## GaN, N-site F neighboring Ga-site Mn (F_N–Mn_Ga), charge -1, spin 5/2, about C1 symmetry, nucleus: Ga with 3 N at 1.96 to 2.03 Å and 1 F at 2.13 Å, 3.17 Å from the atom with the most spin
PBEsol on HSE06 geometries results
remark: the isotropic part lacks core polarization
isotropic ⁶⁹Ga hyperfine coupling a: 37.5 MHz
axial ⁶⁹Ga hyperfine coupling b (A∥ = a + 2b): 1.44 MHz